First-principles data

RPBE//rev-vdW-DF2 predicts that the reaction Ru(acac)* + O* → Ru(CH3C(O)CHC(CH2)O)* + OH* on Ru(10-11) (acac: acetylacetonate) (remark: close to its periodic image, so may depend on the cell's size; the barrier may be too low, as DFT didn't follow the whole path) has an activation barrier from reactants adsorbed at infinite separation of 1.14 eV.